Computed values

The etch step *PH2 + *PH → *P + PH3(g) (PH3 forming from PH2 and a neighbouring PH; once the site has reacted with 3 HF) on bare InP(110) (1.47 nm² cell) was studied in r2SCAN+rVV10 (remark: not checked against measurements; a better way to the gas may need less; the reference surface relaxed to a lower form), where its energy change on desorption of the gaseous product equals 1.09 eV. Within rev-vdW-DF2//r2SCAN+rVV10, the etch step (*N)2SiF2 + HF(g) + H2O(g) → (*N)SiF3 + *NH + H2O(g) (HF breaking the Si-N back bond, with H2O as the proton's relay; once the site has reacted with 1 HF; the site also has a dative bond to *NH2) on β-Si3N4(0001) passivated by 6.0 NH2 and 6.0 NH per nm² (1.50 nm² cell) (remark: not checked against measurements; a better way to the gas may need less) is found to have an energy change on desorption of the gaseous product of 0.39 eV. The etch step (*O)2Si(OH)2 + HF(g) + H2O(g) → (*O)SiF(OH)2 + *OH + H2O(g) (HF breaking the Si-O back bond, with H2O as the proton's relay) on amorphous SiO2 slab with an areal density of 4.1 OH per nm² (at a site where one Si atom starts bonded to O at 1.60, O at 1.63, O at 1.64, O at 1.64 Å, 1.45 nm² cell) was studied in HSE06-D3(BJ)//r2SCAN+rVV10 (remark: not checked against measurements; a better way to the gas may need less; one patch of a glass that a learned potential made; one site of one small amorphous model; the surface is metastable, as it has a lower form), where its energy change on desorption of the gaseous product equals 0.62 eV. The etch step *RuBr + *Br → RuBr2(g) (the Ru is an adatom, and takes Br from the terrace) on Ru(10-10) with 1.1 Br per nm² on its terrace (0.92 nm² cell) was studied in rev-vdW-DF2//r2SCAN+rVV10 (remark: not checked against measurements; a structure isn't fully relaxed; its electronic state is in doubt; r2SCAN+rVV10's magnetism here may be an artefact; the open-shell product is less sure), where its energy change on desorption of the gaseous product equals 6.73 eV. Within HSE06-D3(BJ)//r2SCAN+rVV10, the etch step *Ga + *OH + HF(g) → *Ga-F + H2O(g) (HF turning OH into H2O; once the site has reacted with 1 HF) on bare β-Ga2O3(010) (1.37 nm² cell) (remark: not checked against measurements; includes a rearrangement after desorption; the surface is metastable, as it has a lower form) is found to have an E_des of the gaseous product of 1.67 eV. The etch step (*GeH)(*Si)2Si(OH) + HF(g) + HF(g) → (*GeH)(*Si)SiF(OH) + *SiH + HF(g) (HF breaking the Si-Si back bond, with a second HF as the proton's relay) on dimerized Si0.5Ge0.5(100) with OH at the Si end and H at the Ge end of each dimer, on alternating sides of the row (at the Si that starts bonded to O at 1.66, Si at 2.35, Si at 2.36 and Ge at 2.47 Å, whose 2.35 Å bond breaks, 1.22 nm² cell) was studied in HSE06-D3(BJ)//r2SCAN+rVV10 with a ωB97M-V cluster correction (remark: not checked against measurements; a better way to the gas may need less; one random arrangement of the alloy), where its E_des of the gaseous product equals 0.49 eV. Within HSE06-D3(BJ)//r2SCAN+rVV10, the reaction O-H* + Hf(NMe2)4 → O-Hf(NMe2)3* + HNMe2 (first ligand exchange) on hydroxylated wurtzite ZnO(10-10) with 3.0 singly coordinated (terminal) OH, 3.0 bridging OH and 3.0 H2O per nm² (1.34 nm² cell) (remark: not checked against measurements; includes a rearrangement after desorption) is found to have a ΔE_des of the gaseous product of -0.09 eV. Within HSE06-D3(BJ)//r2SCAN+rVV10 with a ωB97M-V cluster correction, the etch step (*Ge)GeF3 + Br(g) → *Ge• + GeBrF3(g) (Br• breaking the last Ge-Ge back bond; once the site has reacted with 2 F2) on Ge(100)-(2×1), with one F on each dimer atom (1.28 nm² cell) (remark: not checked against measurements; other bonds change too) is found to have an energy change on desorption of the gaseous product of 0.67 eV. Within RPBE//r2SCAN+rVV10, the etch step *SbH2 + *SbH → *Sb + SbH3(g) (SbH3 forming from SbH2 and a neighbouring SbH; once the site has reacted with 3 HCl) on clean GaSb(110) surface (1.58 nm² cell) (remark: not checked against measurements; a better way to the gas may need less; includes a rearrangement after desorption; other bonds change too) is found to have an E_des of the gaseous product of -0.20 eV. Within r2SCAN+rVV10, the etch step *RuF3 + *F → RuF4(g) (the Ru is an adatom, and takes F from the terrace) on RuAl(110) with 9.0 F per nm² on its terrace (1.00 nm² cell) (remark: not checked against measurements; other bonds change too; r2SCAN+rVV10's magnetism here may be an artefact; the open-shell product is less sure) is found to have a product desorption energy, starting from its lowest-energy adsorption mode found of 4.05 eV. The reaction F* + SiF3* → SiF4 (ligand's removal by a reducing agent's fragment; following SiF4 → SiF3* + F*; the grafted Si is bonded to one Pt of the surface) on Pt(111) clean surface (1.07 nm² cell) was studied in RPBE//r2SCAN+rVV10 (remark: not checked against measurements; includes a rearrangement after desorption; its electronic state is in doubt), where its ΔE_des of the gaseous product equals -1.62 eV. Within r2SCAN+rVV10, the etch step *OH + *OH → *O + H2O(g) (H2O forming from OH and a neighbouring OH; once the site has reacted with 2 HCl) on clean hexagonal La2O3(0001) (1.20 nm² cell) (remark: not checked against measurements; other bonds change too) is found to have an E_des of the gaseous product of 0.74 eV. Within RPBE//r2SCAN+rVV10, the reaction O-H* + SnMe(NMe2)3 → O-SnMe(NMe2)2* + HNMe2 (first ligand exchange) on hydroxylated α-Al2O3(0001) (15.3 bridging OH nm⁻²) (1.37 nm² cell) (remark: not checked against measurements; includes a rearrangement after desorption; other bonds change too) is found to have an energy required to desorb the gaseous product of -1.54 eV. Within r2SCAN+rVV10, the ligand transfer F* + CCl4 → Cl* + CFCl3, which hands Cl to a top Al atom (originally bonded to 4 F and 2 O) on AlOF (amorphous) (1.39 nm² cell) (remark: not checked against measurements; includes a rearrangement after desorption; one site of one small amorphous model; the starting site has a lower form) is found to have an energy change on desorption of the gaseous product of -0.43 eV. Within r2SCAN+rVV10, the etch step (*Si)SiF3 + Br(g) → *Si• + SiBrF3(g) (Br• breaking the last Si-Si back bond; once the site has reacted with 2 F2) on Si(110) with one F on each top Si atom (1.25 nm² cell) (remark: not checked against measurements) is found to have an energy change on desorption of the gaseous product of 0.39 eV. The reaction C2H5* → H* + C2H4(g) (β-hydride elimination; the group's β H atom goes to a surface Sb atom that is three or more bonds from its site) at two bonded surface atoms (In-C2H5 and bare Sb) on otherwise clean (110)-oriented InSb surface (1.80 nm² cell) was studied in rev-vdW-DF2//r2SCAN+rVV10 (remark: not checked against measurements), where its ΔE_des of the gaseous product equals 0.10 eV.